Crystal  Symmetry  Case  Theory  Result  experiment
Cu$_4$YMg  #216  Au replacing Cu (Au$_{Cu}$), 1 in 16  r²SCAN  a-axis lattice constant 7.213 Å; average bond length at the dopant site (6 nearest neighbors) 2.632 Å; lattice volume change on a per-atom basis 1.865 %  -
Ca3SiO  Imma  Cr substituting for Ca (10-fold site), 16.7% Cr  r²SCAN  a-axis lattice constant 6.441 Å; unit cell dimension b 9.371 Å; lattice parameter c 6.441 Å; average bond length at the dopant site (2 nearest neighbors) 2.108 Å; lattice volume change on a per-atom basis -6.464 %  -
chalcopyrite MgGeAs$_2$  -  P replacing Ge (P$_{Ge}$), 1 in 8  r²SCAN  a-axis lattice constant 5.964 Å; lattice parameter c 11.09 Å; average bond length at the dopant site (4 nearest neighbors) 2.414 Å; lattice volume change on a per-atom basis -0.049 %  -
Ni$_7$Ge  #187  -  r²SCAN  a-axis lattice constant 4.953 Å; lattice parameter c 8.141 Å  -
Ir$_3$Y$_5$  #193  Au replacing Ir (Au$_{Ir}$), 1 in 12  r²SCAN  a-axis lattice constant 8.334 Å; lattice parameter c 6.250 Å; average bond length at the dopant site (11 nearest neighbors) 3.207 Å; lattice volume change on a per-atom basis 0.830 %  -
Cr$_2$CoSe$_4$  #12  -  r²SCAN  a-axis lattice constant 12.80 Å; unit cell dimension b 3.659 Å; lattice parameter c 6.316 Å; ρ$_{calc}$ 6.134 g/cm^3; mean distance to the closest neighbouring atom 2.498 Å; lattice parameter β (conventional cell) 118.8 degrees  -
NbFrOBr$_4$  #5  -  r²SCAN  a-axis lattice constant 13.43 Å; unit cell dimension b 4.143 Å; lattice parameter c 8.636 Å  -
Ra3Mg2Sb4  C2/m  -  r²SCAN  a-axis lattice constant 18.65 Å; unit cell dimension b 4.959 Å; lattice parameter c 8.014 Å  -
ordered ZrIn$_{0.5}$Al$_{0.5}$  #119  -  r²SCAN  a-axis lattice constant 4.168 Å; lattice parameter c 9.716 Å  -
A15 Cr$_3$Si  -  Co replacing Cr (Co$_{Cr}$), 1 in 24  r²SCAN  a-axis lattice constant 4.470 Å; average bond length at the dopant site (14 nearest neighbors) 2.600 Å; lattice volume change on a per-atom basis -0.179 %  -
Er  P63/mmc  -  PBEsol  a-axis lattice constant 3.522 Å; lattice parameter c 5.705 Å; ρ$_{calc}$ 9.061 g/cm^3; mean distance to the closest neighbouring atom 3.503 Å; minimum interatomic distance 3.503 Å  a = 3.559, c = 5.585 Å (hcp, 297 K), density 9.051 g/cm³ (hcp, 298 K)
Pt4S4Se3Te  P3m1  Ga substituting for Pt (next to 6 Se), 1 in 12  rVV10  a-axis lattice constant 3.759 Å; lattice parameter c 20.48 Å; average bond length at the dopant site (6 nearest neighbors) 2.619 Å; lattice volume change on a per-atom basis -0.779 %  -